PET-OMat-S+D3(BJ) (machine-learned potential) predicts that Ga4BP5 in I-4m2, no. 119 has a bulk modulus K of 95 GPa.
PBEsol predicts that Ru3Co2Al5 in P2/m, no. 10 has a bulk modulus K of 207 GPa.